{"compound": "Nb4MoCN4", "space_group": "P3m1", "system": "V_Nb^0 defect (site 4 of 4), 40-atom cell", "method": "MGGAC", "electronic DOS in a window of about ±0.4 eV centered on the Fermi energy [states/eV per atom]": 0.257}
{"compound": "Pd9NiIn2", "space_group": "P4/mmm", "system": "Cu substituting for Pd (site 3 of 4), 1 in 18", "method": "DFT-r2SCAN", "electronic DOS in a window of about ±0.4 eV centered on the Fermi energy [states/eV per atom]": 0.789}
{"compound": "HfVGa", "space_group": "I4/mmm", "system": "Mn_V defect, 1 in 10", "method": "DFT-r2SCAN", "electronic DOS in a window of about ±0.4 eV centered on the Fermi energy [states/eV per atom]": 0.766}
{"compound": "L10 AuCu", "space_group": "P4/mmm", "system": "Pt substituting for Cu, 1 in 16", "method": "HISS", "electronic DOS in a window of about ±0.4 eV centered on the Fermi energy [states/eV per atom]": 0.219}
{"compound": "La6Pd6Ag6Al11Ga", "space_group": "Cmm2", "method": "optB88-vdW", "electronic DOS in a window of about ±0.4 eV centered on the Fermi energy [states/eV per atom]": 0.657}
{"compound": "TaSn4S7Se3", "space_group": "P3m1", "method": "mBEEF", "electronic DOS in a window of about ±0.4 eV centered on the Fermi energy [states/eV per atom]": 0.165}
{"compound": "Y8Ge3PS4", "space_group": "R-3m", "method": "DFT-r2SCAN", "electronic DOS in a window of about ±0.4 eV centered on the Fermi energy [states/eV per atom]": 0.185}
{"compound": "TiMoSi2C4", "space_group": "P3m1", "method": "DFT-PBEsol", "electronic DOS in a window of about ±0.4 eV centered on the Fermi energy [states/eV per atom]": 0.356}